[DFT-r2SCAN] amorphous InGaZnO4 generated with a cooling rate of 270 K/ps, O atom (bonded to 1 In, 1 Ga and 1 Zn; 4.00 Å from the defect) at interstitial H (charge +1; as a hydroxyl; nearest metals Ga at 2.3 Å, Zn at 2.5 Å, Zn at 2.7 Å, In at 2.8 Å and In at 3.5 Å) (remark: not checked against measurements; a learned potential made the glass; includes a lasting rearrangement of the glass; without the cell's charged background, about 0.2 eV higher per unit of positive charge; with the core hole its sign may differ): initial-state O 1s core-level binding energy shift relative to the O average in the defect-free film = 0.19 eV, O 1s binding energy shift without final-state effects, relative to the same atom in the absence of the defect = 0.00 eV
[ωB97M-V//r2SCAN+rVV10] alpha-cristobalite SiO2 (101) surface, single silanol coverage 4.9 /nm², reaction O-WF5* + NH3 → O-WF4(NH2)* + HF (co-reactant's ligand exchange; following O-H* + WF6 → O-WF5* + HF; the grafted W is bonded to one O of the surface), cell cross-section 1.63 nm² parallel to the surface (remark: not checked against measurements; other bonds change too): reaction energy after desorption of the gaseous product, relative to the separated reactants = 0.45 eV
[DFT-r2SCAN] Si in Fd-3m, cleavage through a sheet of In on Si sites in the (100) plane, 1.69 In per nm² or 1 per 4 primitive cells of the plane, neutral cell, cut between atomic planes 1.36 Å apart, with In in the crystal before cleaving: QTAIM atomic charge q(In) = 0.26 e, d_min(In-Si) = 2.543 Å, out-of-plane expansion at the sheet = 0.17 Å
[RPBE//rev-vdW-DF2] HCOOH* + O* → HCOO* + OH* step on the (10-11) surface of Ru (remark: not checked against measurements): Δ_rE for separately adsorbed species = -0.72 eV
[r2SCAN on r2SCAN+rVV10 geometries] amorphous HfO2 surface at a coverage of 6.7 OH per nm², surface O atom (bonded to H, and to C of the adsorbate; donating an H bond to O; 0.5 Å above the adsorbate-free surface's top heavy atom) beside reacted CO2 (turned into CHO3 (with OH from the slab, on Hf)), at a coverage of 0.84/nm² (remark: one small patch, and a learned potential made the glass; other products may be lower): ground-state Bader charge of O = -1.26 e, atoms-in-molecules (AIM) charge on O with the core vacancy present and its charge counted = -0.74 e